formula; space group; case; functional; result
CrRh12Zn3; P4/mmm; -; GGA-PBEsol; "elastic constant C13 204.9 GPa; elastic constant C33 327.6 GPa; elastic constant C44 134.8 GPa; largest spin moment on one atom 1.090 μB; Poisson's ratio (Hill average) 0.317; longitudinal speed of sound in a polycrystal 5.790 km/s"
ordered PbS0.2Te0.8; R-3m; ε_biax = +2.25% in the (11-20) plane; r²SCAN; "lattice constant c 56.80 Å; density 7.703 g/cm³; mean distance to the nearest neighbour 3.190 Å; shortest distance from S to its first shell of neighbours 3.028 Å; longest distance from S to its first shell of neighbours 3.194 Å; strain normal to the (11-20) plane -1.610 %"
C10H8N2; P21/c; under 4.5 GPa pressure; HSE06+BSE; "binding energy of the lowest direct exciton 0.850 eV; energy of the lowest bright exciton 2.962 eV; refractive index at 589 nm with excitons 2.090"
Y2Pt3Pd3; Pmmm; -; r²SCAN; longest distance from Pd to its first shell of neighbours 2.918 Å